Calculations on the (110) tetragonal Ba2CaWO6 surface (#87) (outermost layer half a plane of Ba, subsurface O, from the bulk band edges) with HSE06 yield an ionization potential of 4.92 eV.

Calculations on the (10-11) trigonal SrAg2Te2 surface (#164) (outermost layer Ag, subsurface Te, from the bulk band edges) with HSE06 yield an ionization potential of 4.73 eV.